r2SCAN+rVV10 predicts that one Mo atom on free-standing graphene with a trivacancy (at the transition state for passing through) has an atom–sheet distance, measured from the sheet's mid-plane of 0.00 angstrom, a Bader charge of Mo of 1.50 e, a Hirshfeld moment on Mo of 1.40 μB, a total magnetic moment of 0 μB, a shortest Mo-C distance of 2.02 angstrom and an energy penalty for distorting the sheet of 2.33 eV.